{"formula": "Ac2HfN2Se2", "sg": "I4/mmm", "xc": "r²SCAN", "calculated smallest direct gap [eV]": 1.50, "calculated electronic band gap Eg with SOC included [eV]": 1.29}